Relaxed structures from a DFT study of interstitial H in amorphous In-Hf-Zn oxide (In:Hf:Zn = 3:1:2)

They can include metastable forms and reference structures, such as a clean host or a free molecule. Learned potentials proposed many of the starting structures, and made any amorphous part.

A periodic cell (HHf10In30O85Zn20, charge +1), relaxed in r2SCAN:
146
Lattice="12.2114 0 0 0 12.2114 0 0 0 12.2114" pbc="T T T"
O 6.285 8.637 0.001
O 3.787 10.629 0.185
O 8.745 5.314 0.331
O 3.975 1.534 0.412
Zn 5.014 12.082 0.646
In 9.178 7.566 0.744
Zn 7.43 10.131 0.661
O 0.032 11.139 0.692
O 7.553 2.757 0.927
O 9.274 9.721 0.891
Zn 7.985 0.735 1.03
In 1.934 1.454 0.968
Zn 10.749 2.072 1.042
O 3.994 7.583 1.037
In 5.977 6.729 1.073
In 0.129 7.717 1.059
O 10.95 4.341 1.189
Zn 4.869 9.351 1.183
H 12.135 11.981 1.201
In 1.924 10.35 1.283
Hf 5.493 2.734 1.359
O 1.393 6.128 1.377
O 2.067 3.486 1.469
O 5.969 4.738 1.584
O 0.086 1.286 1.891
O 6.09 0.815 1.998
Zn 0.358 4.557 2.068
In 8.853 4.173 2.215
O 7.725 7.278 2.196
O 10.773 8.021 2.288
O 2.348 12.02 2.429
O 6.279 9.838 2.467
O 8.54 11.776 2.566
In 2.859 6.902 2.68
O 1.711 8.78 2.727
Zn 9.773 10.117 2.782
O 9.954 2.487 2.938
O 4.823 2.817 3.281
O 3.701 5.211 3.369
O 5.361 7.199 3.481
Zn 5.626 4.995 3.626
In 6.765 11.58 3.615
In 2.754 3.439 3.665
In 0.445 0.389 3.809
O 9.903 5.322 3.775
Hf 7 8.316 3.831
O 10.928 11.32 3.797
Zn 9.627 0.739 3.861
O 7.355 4.003 3.984
O 0.743 4.49 3.966
In 10.564 7.323 4.209
O 9.038 8.827 4.289
Zn 3.365 12.114 4.332
O 2.119 1.578 4.416
In 11.205 3.433 4.513
In 6.254 2.172 4.694
O 5.258 0.172 4.779
O 2.338 7.043 4.845
Hf 1.838 9.134 4.796
O 3.619 10.055 4.76
O 7.923 0.868 4.915
Zn 4.289 6.757 5.13
O 1.165 11.065 5.145
O 11.963 8.605 5.16
O 11.194 1.377 5.252
O 6.873 9.864 5.256
In 8.474 5.159 5.361
O 7.392 7.144 5.548
Zn 11.258 10.608 5.565
O 3.086 3.858 5.839
O 5.446 5.345 5.862
In 1.522 5.285 6.035
O 10.032 3.809 6.198
O 9.876 6.918 6.209
In 5.099 10.374 6.251
O 0.445 3.358 6.402
O 3.336 0.304 6.649
In 2.176 2.108 6.581
O 4.91 7.974 6.57
Hf 8.661 8.632 6.563
O 6.03 2.529 6.724
O 9.332 10.704 6.671
In 8.129 0.189 6.87
O 1.905 8.799 6.874
Zn 4.564 4.021 7.137
Hf 11.237 2.053 7.336
In 12.063 8.225 7.297
In 1.836 11.13 7.349
O 8.042 5.131 7.431
O 0.083 6.075 7.38
Hf 6.316 6.441 7.366
O 12.017 10.451 7.412
O 6.321 11.659 7.615
O 0.832 0.962 7.674
In 10.367 5.212 7.73
In 4.921 1.051 7.817
O 9.107 1.799 7.801
O 2.706 6.151 7.828
O 3.812 10.162 7.921
Hf 3.504 8.043 8.029
O 7.473 8.05 8.102
O 10.095 8.684 8.091
In 7.448 3.26 8.318
O 3.576 2.624 8.445
O 5.764 4.7 8.597
O 11.365 3.452 8.745
In 10.384 10.843 8.675
O 5.199 7.179 9.004
O 11.105 0.648 9.167
In 1.23 5.978 9.339
O 6.602 1.607 9.352
O 0.317 7.866 9.411
O 8.62 11.734 9.483
O 1.731 11.06 9.629
Zn 0.792 0.512 9.664
O 10.178 5.855 9.657
O 4.54 0.217 9.912
O 5.918 9.954 9.907
Hf 6.691 11.844 9.889
O 3.094 8.547 9.967
Zn 4.741 5.39 10.119
In 10.411 7.907 10.051
In 3.766 10.512 10.113
In 9.504 1.53 10.231
O 8.591 3.522 10.209
Hf 6.665 8.105 10.213
Zn 0.285 2.992 10.271
Zn 0.781 9.53 10.365
In 3.869 2.15 10.503
O 11.024 9.967 10.506
O 2.952 5.739 10.811
O 1.7 1.802 10.94
O 0.427 4.849 10.927
O 8.524 8.057 10.898
O 6.26 6.189 11.204
O 10.889 2.756 11.374
Hf 10.467 4.785 11.382
O 5.16 3.51 11.483
In 7.165 4.269 11.538
Zn 2.97 7.579 11.599
O 10.939 6.915 11.936
O 6.789 11.758 11.925
O 1.424 8.81 12.103
Zn 10.403 10.979 12.063
O 9.644 0.585 12.183
Zn 2.032 4.781 12.21

A periodic cell (HHf10In30O85Zn20, charge +1), relaxed in HSE06:
146
Lattice="12.2114 0 0 0 12.2114 0 0 0 12.2114" pbc="T T T"
Zn 2.045 4.795 0.007
O 3.784 10.617 0.193
O 8.754 5.296 0.343
O 3.964 1.544 0.402
Zn 7.427 10.122 0.648
Zn 5.009 12.09 0.61
O 0.039 11.136 0.699
In 9.193 7.585 0.758
O 7.548 2.776 0.937
O 9.276 9.728 0.91
Zn 7.973 0.74 1.015
In 1.939 1.469 0.974
Zn 10.753 2.065 1.043
In 5.995 6.718 1.042
O 4.015 7.563 1.039
In 0.143 7.714 1.075
O 10.986 4.393 1.213
Zn 4.873 9.335 1.175
H 12.151 11.981 1.196
Hf 5.49 2.742 1.35
In 1.926 10.355 1.289
O 1.417 6.144 1.391
O 2.084 3.49 1.484
O 5.93 4.748 1.58
O 0.096 1.281 1.882
O 6.078 0.822 1.974
Zn 0.396 4.57 2.097
In 8.865 4.182 2.227
O 7.715 7.285 2.175
O 10.788 7.987 2.293
O 2.335 12.028 2.419
O 6.287 9.841 2.453
O 8.521 11.799 2.569
In 2.887 6.91 2.688
O 1.744 8.786 2.73
Zn 9.744 10.151 2.801
O 9.967 2.511 2.93
O 4.832 2.829 3.283
O 3.689 5.22 3.409
O 5.35 7.213 3.491
Zn 5.626 4.993 3.617
In 6.744 11.586 3.595
In 2.766 3.441 3.69
In 0.445 0.398 3.805
O 9.895 5.333 3.784
Hf 6.991 8.314 3.826
O 10.92 11.344 3.805
Zn 9.616 0.762 3.863
O 7.368 4.008 3.983
O 0.742 4.476 3.996
In 10.549 7.332 4.215
O 9.032 8.829 4.286
Zn 3.355 12.115 4.348
O 2.114 1.586 4.419
In 11.204 3.443 4.521
In 6.256 2.171 4.685
O 5.255 0.182 4.755
Hf 1.834 9.127 4.805
O 3.607 10.059 4.781
O 7.908 0.865 4.912
O 2.328 7.046 4.851
Zn 4.282 6.742 5.138
O 1.157 11.064 5.136
O 11.207 1.403 5.233
O 11.958 8.598 5.168
O 6.849 9.863 5.23
In 8.48 5.157 5.366
O 7.399 7.142 5.546
Zn 11.269 10.602 5.56
O 3.066 3.855 5.859
O 5.45 5.339 5.86
In 1.512 5.28 6.055
O 10.051 3.831 6.2
O 9.876 6.917 6.21
In 5.097 10.353 6.247
O 0.451 3.36 6.432
In 2.165 2.102 6.587
O 4.911 7.962 6.578
Hf 8.668 8.614 6.568
O 3.322 0.305 6.655
O 6.013 2.518 6.702
O 9.318 10.691 6.684
In 8.12 0.174 6.855
O 1.897 8.806 6.885
Zn 4.569 4.003 7.126
Hf 11.232 2.057 7.332
In 12.065 8.228 7.306
In 1.83 11.124 7.345
O 8.04 5.109 7.42
O 0.077 6.079 7.393
Hf 6.317 6.426 7.361
O 12.011 10.452 7.414
O 6.313 11.646 7.591
O 0.822 0.954 7.667
In 4.917 1.039 7.804
O 9.102 1.781 7.751
In 10.37 5.203 7.753
O 2.691 6.166 7.838
O 3.813 10.159 7.915
Hf 3.51 8.047 8.034
O 7.486 8.024 8.108
O 10.102 8.68 8.094
In 7.432 3.235 8.294
O 3.577 2.593 8.452
O 5.76 4.693 8.579
O 11.343 3.439 8.749
In 10.379 10.85 8.672
O 5.206 7.175 9.005
O 11.104 0.654 9.175
O 6.558 1.577 9.289
In 1.238 6.001 9.348
O 0.309 7.867 9.416
O 8.621 11.753 9.477
O 1.735 11.05 9.618
Zn 0.805 0.508 9.655
O 10.174 5.85 9.677
O 4.538 0.196 9.931
O 5.929 9.941 9.892
Hf 6.688 11.834 9.866
In 10.403 7.907 10.047
O 3.103 8.549 9.971
Zn 4.757 5.389 10.115
In 3.767 10.504 10.105
In 9.52 1.539 10.234
O 8.527 3.453 10.167
Hf 6.679 8.096 10.204
Zn 0.266 3.001 10.282
Zn 0.77 9.532 10.375
In 3.876 2.133 10.495
O 11.011 9.97 10.495
O 2.962 5.746 10.813
O 1.694 1.81 10.94
O 0.446 4.862 10.921
O 8.534 8.059 10.918
O 6.293 6.165 11.191
O 10.864 2.796 11.395
Hf 10.512 4.831 11.435
O 5.184 3.483 11.468
In 7.189 4.248 11.528
Zn 2.973 7.584 11.608
O 10.948 6.945 11.945
O 6.793 11.755 11.906
O 1.42 8.811 12.118
Zn 10.407 10.98 12.066
O 9.646 0.595 12.175
O 6.283 8.624 12.194

A periodic cell (Hf10In30O85Zn20), relaxed in r2SCAN:
145
Lattice="12.2114 0 0 0 12.2114 0 0 0 12.2114" pbc="T T T"
Zn 2.084 4.722 0.004
O 6.359 8.638 0.049
O 9.706 0.607 0.059
O 3.806 10.581 0.208
O 0.525 11.681 0.241
O 3.904 1.467 0.438
O 8.727 5.299 0.362
Zn 5.007 12.063 0.626
Zn 7.548 10.141 0.665
In 9.216 7.612 0.785
In 1.716 1.284 0.892
O 7.498 2.717 0.941
O 9.426 9.791 0.884
Zn 7.992 0.738 1.06
Zn 10.771 2.027 1.123
In 6.015 6.712 1.108
In 0.166 7.611 1.129
O 4.03 7.567 1.063
O 10.948 4.384 1.242
Zn 4.915 9.341 1.204
In 1.877 10.387 1.23
Hf 5.426 2.683 1.371
O 2.142 3.386 1.415
O 1.437 6.041 1.414
O 5.948 4.709 1.593
O 6.051 0.78 2.017
Zn 0.426 4.342 2.041
O 0.126 1.716 2.218
In 8.832 4.186 2.238
O 7.76 7.282 2.227
O 10.802 8.012 2.327
O 6.315 9.813 2.501
O 2.268 11.973 2.522
O 8.53 11.766 2.59
In 2.879 6.878 2.699
O 1.712 8.774 2.724
Zn 9.775 10.119 2.813
O 9.855 2.491 2.98
O 4.825 2.791 3.313
O 3.687 5.174 3.421
O 5.39 7.153 3.504
Zn 5.617 4.956 3.631
In 6.754 11.566 3.628
In 2.741 3.374 3.664
In 0.473 0.389 3.83
O 9.873 5.338 3.802
O 10.946 11.32 3.803
Zn 9.624 0.727 3.893
Hf 7.008 8.303 3.875
O 7.344 3.991 4.011
O 0.75 4.441 3.984
In 10.558 7.316 4.245
O 9.041 8.833 4.313
Zn 3.368 12.085 4.296
O 2.169 1.539 4.507
In 11.202 3.39 4.492
In 6.257 2.161 4.726
O 5.249 0.146 4.805
Hf 1.843 9.124 4.801
O 3.625 10.037 4.776
O 7.911 0.842 4.941
O 2.344 7.034 4.857
Zn 4.29 6.693 5.152
O 11.97 8.6 5.178
O 1.16 11.047 5.193
O 11.172 1.357 5.292
O 6.86 9.845 5.298
In 8.473 5.13 5.391
O 7.421 7.131 5.59
Zn 11.277 10.611 5.587
O 3.102 3.836 5.867
O 5.481 5.311 5.895
In 1.525 5.245 6.046
O 10.064 3.826 6.194
O 9.91 6.954 6.265
In 5.09 10.429 6.266
O 0.47 3.325 6.452
In 2.212 2.079 6.639
O 4.915 7.909 6.588
Hf 8.674 8.631 6.613
O 3.38 0.263 6.734
O 9.342 10.695 6.702
O 6.057 2.513 6.758
In 8.151 0.187 6.9
O 1.913 8.79 6.893
Zn 4.576 4.009 7.167
In 12.061 8.215 7.316
Hf 11.274 2.03 7.356
O 0.099 6.061 7.4
Hf 6.324 6.432 7.397
O 12.012 10.437 7.443
In 1.836 11.12 7.378
O 8.07 5.118 7.465
O 0.844 0.94 7.721
O 6.348 11.656 7.655
O 9.13 1.793 7.817
In 10.379 5.203 7.765
In 4.952 1.055 7.884
O 2.72 6.128 7.85
O 3.862 10.116 7.947
Hf 3.518 8.027 8.042
O 7.489 8.034 8.147
O 10.097 8.698 8.159
In 7.477 3.248 8.354
O 3.603 2.622 8.478
O 5.788 4.691 8.627
In 10.405 10.836 8.735
O 11.321 3.442 8.765
O 5.216 7.177 9.039
O 11.127 0.638 9.227
O 6.624 1.597 9.385
In 1.249 5.981 9.364
O 0.332 7.867 9.427
O 8.647 11.747 9.53
O 1.776 11.028 9.6
O 10.192 5.857 9.699
Zn 0.785 0.437 9.804
Hf 6.718 11.837 9.925
O 4.565 0.2 9.964
O 3.1 8.524 9.997
O 5.952 9.941 9.952
Zn 4.753 5.38 10.142
In 10.45 7.913 10.106
In 3.796 10.486 10.127
Zn 0.278 3.014 10.25
In 9.545 1.534 10.293
O 8.596 3.5 10.257
Hf 6.693 8.091 10.251
Zn 0.822 9.529 10.399
In 3.827 2.124 10.553
O 11.082 9.986 10.576
O 2.969 5.732 10.833
O 1.691 1.857 10.891
O 0.439 4.858 10.947
O 8.556 8.063 10.941
O 6.273 6.178 11.235
O 10.926 2.764 11.436
Hf 10.478 4.786 11.441
O 5.133 3.483 11.505
In 7.148 4.234 11.581
Zn 2.98 7.568 11.64
O 10.949 6.904 11.981
O 6.829 11.752 11.959
O 1.393 8.765 12.143
Zn 10.748 11.135 12.156

A periodic cell (HHf10In30O85Zn20, charge -1), relaxed in r2SCAN:
146
Lattice="12.2114 0 0 0 12.2114 0 0 0 12.2114" pbc="T T T"
O 1.291 8.698 0.043
O 0.528 11.656 0.127
O 3.779 10.581 0.225
O 3.984 1.429 0.353
O 8.901 5.098 0.378
Zn 7.574 10.136 0.634
Zn 5.041 12.02 0.576
In 1.834 1.194 0.845
O 7.436 2.613 0.807
In 9.347 7.719 0.832
Zn 7.97 0.686 0.996
Zn 10.607 1.863 1.037
In 6.109 6.7 1.05
O 9.447 9.861 0.975
O 1.97 6.223 1.102
O 4.214 7.615 1.075
O 11.634 5.004 1.17
In 0.199 7.159 1.215
Zn 4.976 9.385 1.18
Hf 5.437 2.648 1.318
O 2.292 3.276 1.334
In 1.818 10.296 1.263
O 6.26 4.703 1.679
O 6.039 0.741 1.978
O 0.091 1.677 1.97
Zn 0.43 3.668 1.968
O 7.808 7.321 2.15
In 8.428 4.202 2.28
O 10.928 7.985 2.331
O 6.406 9.843 2.468
O 2.168 11.965 2.459
O 8.578 11.882 2.607
O 9.824 2.678 2.694
In 3.056 6.975 2.725
O 1.868 8.807 2.815
Zn 9.797 10.194 2.908
O 3.744 5.141 3.225
O 4.871 2.767 3.253
In 2.858 3.366 3.612
H 0.832 3.622 3.581
O 5.473 7.176 3.559
In 6.769 11.602 3.627
Zn 5.596 5.032 3.739
O 9.619 5.368 3.673
In 0.466 0.494 3.787
Zn 9.619 0.949 3.822
Hf 7.124 8.336 3.84
O 10.979 11.407 3.839
O 7.239 3.979 4.175
In 10.798 7.204 4.258
O 9.14 8.781 4.296
O 2.21 1.56 4.45
In 11.178 3.846 4.354
O 0.059 5.704 4.454
Zn 3.326 12.08 4.51
O 5.261 0.182 4.818
In 6.217 2.145 4.752
Hf 1.889 9.18 4.849
O 3.696 10.074 4.847
O 7.928 0.89 4.933
O 11.154 1.677 4.942
O 2.554 7.132 4.851
O 12.026 8.694 5.237
O 6.926 9.896 5.227
O 1.242 11.133 5.17
Zn 4.424 6.957 5.251
In 8.457 5.225 5.413
O 7.42 7.19 5.606
Zn 11.348 10.616 5.576
O 3.049 3.935 5.786
O 5.429 5.435 5.949
In 1.5 5.455 5.992
O 10.049 3.914 6.155
O 0.45 3.502 6.289
O 9.922 6.914 6.254
In 5.164 10.327 6.326
In 2.131 2.19 6.586
Hf 8.764 8.603 6.59
O 3.291 0.376 6.731
O 5.944 2.581 6.742
O 5.023 8.09 6.716
O 9.407 10.668 6.665
In 8.172 0.113 6.86
O 1.971 8.778 6.927
Hf 11.231 2.183 7.06
Zn 4.478 4.113 7.173
O 0.608 0.966 7.34
In 12.143 8.235 7.358
O 8.065 5.141 7.484
O 0.126 6.078 7.527
Hf 6.363 6.457 7.458
O 12.05 10.446 7.45
In 1.78 11.257 7.453
O 6.326 11.658 7.598
O 9.188 1.742 7.678
In 4.898 1.072 7.846
In 10.408 5.208 7.808
O 2.803 6.198 7.787
O 3.814 10.197 7.989
Hf 3.543 8.094 8.14
O 10.164 8.692 8.134
In 7.424 3.221 8.245
O 7.571 8.04 8.168
O 3.528 2.676 8.447
O 5.781 4.702 8.613
O 11.286 3.339 8.702
In 10.461 10.874 8.731
O 5.265 7.193 9.09
O 6.54 1.582 9.275
In 1.362 5.976 9.345
O 8.628 11.772 9.378
O 11.245 0.541 9.477
O 0.387 7.85 9.458
O 1.751 10.998 9.644
O 10.216 5.813 9.76
O 4.543 0.206 9.939
O 5.958 9.951 9.889
Hf 6.71 11.844 9.852
O 8.507 3.37 10.07
In 10.464 7.903 10.061
O 3.123 8.498 10.105
In 9.615 1.589 10.182
Zn 0.242 2.891 10.17
Zn 4.828 5.373 10.178
Hf 6.756 8.13 10.246
In 3.775 10.493 10.171
Zn 0.639 0.128 10.449
In 3.82 2.16 10.51
Zn 0.854 9.433 10.491
O 11.084 9.96 10.553
O 0.559 4.754 10.824
O 3.041 5.69 10.768
O 1.696 1.821 10.91
O 8.611 8.134 10.977
O 6.423 6.146 11.219
O 10.895 2.861 11.538
O 5.154 3.532 11.506
In 7.269 4.186 11.498
Hf 10.704 4.899 11.561
Zn 2.898 7.468 11.788
O 10.974 7.029 11.922
O 6.846 11.727 11.891
O 9.652 0.546 12.137
Zn 10.67 11.067 12.102
Zn 2.128 4.643 12.168
O 6.399 8.679 12.21

A periodic cell (HHf10In30O85Zn20, charge -1), relaxed in HSE06:
146
Lattice="12.2114 0 0 0 12.2114 0 0 0 12.2114" pbc="T T T"
O 1.292 8.7 0.057
O 0.534 11.646 0.119
O 3.783 10.568 0.226
O 3.974 1.43 0.343
O 8.905 5.05 0.376
Zn 5.036 12.023 0.548
Zn 7.566 10.131 0.637
In 1.832 1.203 0.843
O 7.419 2.615 0.813
In 9.364 7.756 0.846
Zn 7.959 0.689 0.988
Zn 10.605 1.877 1.026
In 6.133 6.694 1.028
O 9.449 9.876 0.992
O 11.655 5.002 1.148
O 1.968 6.235 1.122
O 4.234 7.582 1.081
In 0.194 7.148 1.192
Zn 4.974 9.359 1.176
Hf 5.428 2.645 1.314
O 2.304 3.28 1.344
In 1.826 10.304 1.261
O 6.26 4.711 1.681
O 6.015 0.745 1.967
O 0.093 1.683 1.957
Zn 0.442 3.667 1.968
O 7.812 7.335 2.131
In 8.431 4.197 2.284
O 10.948 7.951 2.334
O 2.135 11.979 2.44
O 6.405 9.847 2.458
O 8.545 11.892 2.614
O 9.817 2.679 2.684
In 3.061 6.982 2.729
O 1.93 8.838 2.822
Zn 9.764 10.238 2.93
O 4.881 2.792 3.255
O 3.722 5.158 3.277
In 2.868 3.368 3.627
H 0.824 3.627 3.599
O 5.481 7.18 3.567
In 6.737 11.609 3.615
Zn 5.6 5.031 3.712
O 9.622 5.359 3.68
In 0.468 0.507 3.775
Zn 9.607 0.97 3.827
Hf 7.124 8.337 3.835
O 10.972 11.439 3.849
O 7.251 3.981 4.174
In 10.807 7.201 4.263
O 9.14 8.784 4.297
In 11.18 3.859 4.368
O 2.202 1.572 4.455
O 0.055 5.701 4.473
Zn 3.327 12.098 4.574
In 6.229 2.156 4.748
O 5.263 0.219 4.802
O 7.919 0.889 4.936
O 11.166 1.706 4.929
O 2.549 7.146 4.859
Hf 1.899 9.188 4.857
O 3.696 10.096 4.887
Zn 4.421 6.934 5.249
O 12.034 8.689 5.246
O 6.901 9.901 5.199
O 1.234 11.138 5.166
In 8.462 5.224 5.413
O 7.427 7.189 5.605
Zn 11.363 10.615 5.569
O 3.03 3.933 5.804
O 5.431 5.428 5.953
In 1.492 5.458 6.002
O 10.056 3.925 6.161
O 9.922 6.899 6.245
O 0.451 3.514 6.311
In 5.176 10.289 6.343
In 2.115 2.192 6.592
Hf 8.778 8.584 6.591
O 3.271 0.38 6.745
O 5.94 2.571 6.732
O 5.022 8.075 6.72
O 9.391 10.654 6.682
In 8.169 0.103 6.849
O 1.971 8.803 6.943
Hf 11.221 2.194 7.048
Zn 4.489 4.091 7.163
O 0.596 0.972 7.338
In 12.157 8.246 7.369
O 8.057 5.12 7.471
O 0.126 6.093 7.533
Hf 6.365 6.444 7.455
O 12.041 10.453 7.454
In 1.766 11.26 7.456
O 9.187 1.726 7.649
O 6.326 11.651 7.581
In 4.898 1.06 7.831
In 10.422 5.207 7.808
O 2.784 6.218 7.799
O 3.831 10.192 7.995
Hf 3.548 8.097 8.147
O 10.179 8.677 8.129
In 7.413 3.211 8.239
O 7.583 8.021 8.168
O 3.536 2.648 8.454
O 5.778 4.696 8.607
O 11.271 3.331 8.699
In 10.456 10.872 8.732
O 5.274 7.19 9.09
O 6.526 1.563 9.239
In 1.361 5.993 9.351
O 8.631 11.778 9.376
O 11.241 0.522 9.498
O 0.383 7.851 9.467
O 1.759 10.991 9.635
O 10.215 5.812 9.753
Hf 6.711 11.836 9.838
O 4.551 0.191 9.946
O 5.975 9.942 9.882
O 8.475 3.324 10.063
In 10.456 7.898 10.056
O 3.135 8.503 10.11
In 9.625 1.583 10.182
Zn 0.24 2.897 10.169
Zn 4.834 5.374 10.18
Hf 6.768 8.123 10.242
In 3.78 10.488 10.165
Zn 0.656 0.127 10.449
In 3.828 2.139 10.504
Zn 0.844 9.437 10.503
O 11.071 9.953 10.543
O 0.561 4.761 10.807
O 3.04 5.699 10.771
O 1.702 1.823 10.913
O 8.618 8.14 10.986
O 6.444 6.125 11.213
O 10.891 2.87 11.522
O 5.161 3.514 11.495
In 7.274 4.163 11.498
Hf 10.705 4.904 11.561
Zn 2.907 7.473 11.797
O 10.955 7.032 11.923
O 6.847 11.724 11.88
O 9.648 0.556 12.134
Zn 10.671 11.075 12.093
Zn 2.121 4.661 12.176
O 6.399 8.667 12.199

A periodic cell (HHf10In30O85Zn20, charge +1), relaxed in r2SCAN:
146
Lattice="12.2114 0 0 0 12.2114 0 0 0 12.2114" pbc="T T T"
O 6.347 8.632 0.044
O 0.843 11.85 0.12
O 3.871 10.637 0.217
O 8.786 5.305 0.339
O 4 1.546 0.446
Zn 5.071 12.112 0.618
Zn 7.455 10.132 0.721
In 9.222 7.579 0.772
In 1.903 1.358 0.899
O 7.526 2.713 0.852
O 9.325 9.76 0.909
Zn 8.014 0.752 1.029
Zn 10.665 2.294 1.061
In 6.025 6.704 1.108
O 4.064 7.585 1.051
In 0.186 7.723 1.121
O 11.076 4.394 1.181
Zn 4.917 9.349 1.208
In 1.98 10.441 1.244
O 1.485 6.147 1.343
H 12.04 0.404 1.407
Hf 5.503 2.724 1.391
O 1.986 3.38 1.481
O 6.256 4.73 1.702
O 6.109 0.824 2.021
O 12.105 1.224 1.954
Zn 0.448 4.625 2.09
In 8.546 4.265 2.248
O 7.763 7.299 2.233
O 10.804 8.061 2.314
O 6.324 9.849 2.498
O 8.57 11.806 2.58
O 2.285 12.033 2.551
In 2.924 6.927 2.694
O 1.746 8.82 2.726
Zn 9.784 10.149 2.82
O 9.785 2.612 2.861
O 3.744 5.129 3.083
O 4.859 2.813 3.314
O 5.376 7.204 3.537
In 6.788 11.601 3.638
In 2.765 3.437 3.651
Zn 5.577 5.017 3.739
O 9.819 5.379 3.739
Zn 9.638 0.81 3.826
O 10.96 11.332 3.835
In 0.477 0.402 3.933
Hf 7.029 8.34 3.874
O 0.726 4.532 3.999
O 7.308 4.026 4.124
In 10.57 7.344 4.226
O 9.058 8.853 4.317
Zn 3.385 12.123 4.33
In 11.086 3.57 4.366
O 2.138 1.611 4.458
In 6.254 2.173 4.747
O 5.269 0.174 4.808
O 2.42 7.025 4.819
Hf 1.881 9.153 4.817
O 3.669 10.044 4.771
O 7.94 0.883 4.923
O 11.178 1.539 5.082
Zn 4.339 6.909 5.217
O 12.001 8.586 5.17
O 1.202 11.05 5.196
O 6.889 9.9 5.276
In 8.484 5.213 5.411
O 7.409 7.176 5.599
Zn 11.286 10.553 5.578
O 3.132 3.89 5.799
O 5.42 5.416 5.91
In 1.56 5.305 6.052
O 10.077 3.874 6.17
O 9.904 6.94 6.235
In 5.111 10.417 6.286
O 0.519 3.441 6.494
In 2.216 2.142 6.614
Hf 8.699 8.642 6.624
O 3.376 0.339 6.708
O 4.974 8.05 6.655
O 9.384 10.701 6.694
O 6.053 2.556 6.766
In 8.167 0.173 6.861
O 1.954 8.755 6.871
Hf 11.315 2.111 7.225
Zn 4.566 4.061 7.171
In 12.107 8.218 7.321
O 0.713 0.91 7.38
O 0.12 6.087 7.414
Hf 6.339 6.46 7.431
O 12.054 10.403 7.424
In 1.81 11.236 7.424
O 8.07 5.149 7.472
O 6.365 11.671 7.647
O 9.199 1.742 7.789
In 10.406 5.211 7.771
O 2.767 6.166 7.845
In 4.959 1.075 7.874
O 3.82 10.193 7.955
Hf 3.528 8.087 8.081
O 10.134 8.701 8.139
O 7.515 8.051 8.161
In 7.485 3.261 8.314
O 3.609 2.667 8.445
O 5.796 4.718 8.636
O 11.286 3.41 8.745
In 10.48 10.883 8.699
O 5.226 7.201 9.063
O 11.273 0.595 9.364
O 6.669 1.604 9.36
In 1.292 5.989 9.354
O 0.363 7.876 9.439
O 8.697 11.706 9.55
O 1.772 11.077 9.613
O 10.22 5.881 9.69
O 5.954 9.968 9.94
Hf 6.757 11.85 9.909
O 4.595 0.258 9.967
O 3.11 8.574 10.025
In 10.465 7.925 10.087
In 3.8 10.552 10.133
In 9.598 1.579 10.181
Zn 0.299 2.958 10.166
O 8.612 3.523 10.168
Zn 4.767 5.411 10.162
Hf 6.707 8.123 10.261
Zn 0.665 0.229 10.438
Zn 0.878 9.514 10.376
In 3.869 2.2 10.529
O 11.092 9.993 10.574
O 1.763 1.961 10.916
O 0.465 4.836 10.886
O 2.978 5.741 10.854
O 8.577 8.089 10.938
O 6.307 6.19 11.244
O 10.922 2.794 11.381
Hf 10.55 4.821 11.426
O 5.157 3.569 11.54
In 7.205 4.253 11.502
Zn 2.981 7.572 11.649
Zn 10.173 11.032 11.892
O 6.851 11.754 11.948
O 10.994 6.948 11.976
O 9.665 0.629 12.171
Zn 2.025 4.697 12.196
O 1.433 8.856 12.155
